Simulation summary

At the SevenNet-l3i5 (machine-learned potential) level, Rb2AgAlI6 [Fm-3m] shows an aggregate compressional wave velocity V_P of 2.530 km s⁻¹, a speed of sound (shear waves, polycrystal) of 1.254 km s⁻¹ and a Debye temperature from elastic wave velocities of 122.5 K.
According to GGA-PBEsol, BaGeZn [P-6m2, #187] has a Debye temperature from elastic wave velocities of 256.5 K.
According to rVV10, GaInS3 [Cmc2_1, #36] ((010)-plane biaxial strain: -1.5%) has a softest optical mode frequency at q = 0 (negative if unstable) of 38.78 cm^-1.
According to r²SCAN+rVV10, F6In2MnZn [Fm-3m, #225] has a cell volume per atom of 14 Å3/atom.
According to PET-OMAD-S (machine-learned potential), Hf3Ti3In2 [C222] has an enthalpy of formation of -0.2 eV/atom.
According to optB86b-vdW, MgSbAs [I212121] has an orientationally averaged effective hole mass (harmonic average) of 0.279 m_e and a mixing energy relative to MgAs2 and MgSb2 in the I4122 structure of -5.328 meV atom⁻¹.
According to GGA-PBEsol, YRh3Ga2 [P6/mmm] has a K_0 of 166 GPa.
At the rev-vdW-DF2 level, Hf4CoPd [P4/mmm] shows a magnetic moment of 0.1 μB per atom.
At the SCAN+rVV10 level, Al7As2P2Sb3 [I-4m2, #119] shows a cell volume per atom of 25 Å3/atom.
According to MACE-MPA-0 (machine-learned potential), AlBiHg2O6 [R3, #146] (cell parameters taken from Cd2AlBiO6) has a softest optical mode frequency at q = 0 (negative if unstable) of 71.07 cm^-1.
At the GGA-PBEsol level, Ca4PbSe4Te [I4/m, #87] shows a calculated smallest direct gap of 1.798 eV.
At the PBEsol+D3(BJ) level, Ga3Al3B2P8 [R3m] shows an orientationally averaged effective hole mass (harmonic average) of 0.328 m_e.
At the HSE03 level, CrF5Rb2 [P4/mmm, #123] ((001)-plane biaxial strain: +4.5%) shows a calculated band gap of 4.9 eV.
At the GGA-PBEsol level, Ag2HgO4Si [I-42m, #121] (remark: without LO-TO splitting) shows a highest phonon wavenumber at q = 0 (without LO–TO splitting) of 840 cm^-1.
According to GGA-PBEsol, InSe4Ta [P2/c, #13] (-1% uniaxial strain parallel to [100]) (remark: without LO-TO splitting) has a highest phonon wavenumber at q = 0 (without LO–TO splitting) of 225 cm^-1.
At the r²SCAN+D3(BJ) level, V3S3SeTe2 [Cm] shows a cell volume per atom of 21 Å3/atom.
According to PBEsol+DMFT, N2NbZr [Pmma, #51] has a largest screened d-shell local moment in the paramagnetic phase of 0.119 μ_B, a largest unscreened (instantaneous) d-shell local moment of 1.586 μ_B and a quasiparticle mass renormalization of 1.080.
At the GGA-PBEsol level, AsBa2OS5Sc [I4mm, #107] (remark: doubtful: the cell and its end members may not have kept one structure) shows a mixing energy relative to Ba2ScAsO6 and Ba2ScAsS6 in the Fm-3m structure of 33.80 meV atom⁻¹.
At the DFT-LDA level, BiO2S4Y3 [Cm, #8] shows an orientationally averaged effective hole mass (harmonic average) of 1.079 m_e.
According to mBEEF, AuCoK2O4 [Pm, #6] has a maximum atom-resolved spin moment of 1.617 μ_B.
According to DD-r²SCANH, CaGeMg [F-43m, #216] (cell parameters taken from CaMgSi) has a calculated smallest direct gap of 1.785 eV.
At the MACE-MPA-0 (machine-learned potential) level, NbFe4Au [F-43m] shows an enthalpy of formation of -0.1 eV/atom.
According to DFT-LDA, FePt4Rh [Amm2, #38] (cell parameters taken from FeRhNi4) has a magnetic moment of 0.5 μB per atom.
According to WC, AgLaPbSeTe2 [Cmcm, #63] has a calculated smallest direct gap of 1.161 eV.